β-Si3N4 in P63/m / TPSS (remark: doubtful: it includes the strain energy of another functional's geometry) / energy difference ΔE with respect to the P31c phase -0.21 meV atom⁻¹